DFT results

Formula  Symmetry  Case  Functional  Surface energy [J/m²]
tetragonal Rb3Sr2Pd6Ge6  I4/mmm, #139  (001) face  r²SCAN+rVV10  0.1